rev-vdW-DF2 predicts that CpH adsorbed on Al/Cu-terminated η2-CuAl(001) (axes b < c < a) has a zero-point energy change on adsorption (ΔZPE) of 0.02 eV, a net atoms-in-molecules (AIM) charge of the adsorbate of -1.37 e, a work function shift on adsorption at 1 adsorbate per 1.23 nm² of -0.22 eV and a harmonic ν$_{max}$ of the adsorbate of 3081 cm-1.
rev-vdW-DF2 gives adsorbed SiI$_{3}$N(C(CH$_{3}$)(NCH$_{3}$))(CH$_{3}$) on the Co/Si-terminated (110) surface of CoSi$_{2}$ (remark: a lower, chelated state may have been missed; some starts fell apart, so it may be short-lived) a zero-point energy change on adsorption (ΔZPE) of -0.01 eV, a net atoms-in-molecules (AIM) charge of the adsorbate of -1.15 e, a work function shift on adsorption at 1 adsorbate per 1.62 nm² of -0.57 eV and a harmonic ν$_{max}$ of the adsorbate of 3022 cm-1.
rev-vdW-DF2 predicts that Hacac adsorbed on Al-terminated Ni2Al3(10-11) (Hacac: acetylacetone (enol)) has a zero-point energy change on adsorption (ΔZPE) of 0.01 eV, a net atoms-in-molecules (AIM) charge of the adsorbate of -1.67 e, a work function shift on adsorption at 1 adsorbate per 1.21 nm² of -0.30 eV and a harmonic ν$_{max}$ of the adsorbate of 3070 cm-1.